Computed values

Within r2SCAN ΔSCF, S on Si's site next to interstitial O in diamond cubic Si (Fd-3m) (charge +2, atom: Si with 1 O at 1.60 Å, 2 Si at 2.33 Å and 1 S at 2.37 Å, 1.6 Å from the defect) (remark: such values missed their lab check; one k-point can split like atoms by about 0.3 eV; the frozen core may make Si's shifts 10 to 20% too large) is found to have a Si 2p initial-state CLS vs. defect-free bulk of 1.92 eV.

A Si atom (bonded to 1 H at 1.50 Å, 2 O at 1.64 Å and 1 Si at 2.28 Å; bonded to the added H; 0.4 Å into the amorphous SiO2 from the interface) at interstitial H (charge 0; spin moment 1 μB; 0.1 Å into the Si from the interface) in a stack of Si(001)–SiO₂ interface model 2 was studied in PBEsol ΔSCF on HSE06 geometries (remark: atoms' shifts narrowly missed their lab check; one small model of the interface; the frozen core made Si's shifts 12% too large in test molecules; includes this model's interface dipole), where its ΔE_init(Si 2p) relative to the mean binding energy inside the defect-free Si equals 0.76 eV and its total minus initial-state Si 2p binding energy shift, both relative to the interior average of the defect-free Si equals 0.90 eV.